DFT results

Pt₂Pd₃ intermetallic, (100) slab, ~8 Å slab cut parallel to {211} of the cubic parent structure, with Ru occupying the outermost Pd sites; DFT (PBE); WF 4.93 eV